lacunar spinel AlMo₄S₈ (F4̄3m, #216)
functional: r²SCAN
bulk-to-shear modulus ratio: 1.80
P-wave velocity VP: 6.02 km s⁻¹
shear sound velocity: 3.40 km s⁻¹
average sound velocity: 3.78 km s⁻¹
Debye temperature: 429 K
κL,min: 1.0 W/mK

Y2IrGa (P4/mmm)
functional: r²SCAN
plasma frequency ωp: 4.89 eV
root-mean-square Fermi velocity: 6.77 ×10⁵ m/s
bulk resistivity × electron mean free path: 14.3 ×10⁻¹⁶ Ω m²
smallest intraband plasma frequency: 4.87 eV
maximum plasma frequency: 4.93 eV
product of bulk resistivity and mean free path (ρ0λ) along the optimal axis: 13.6 ×10⁻¹⁶ Ω m²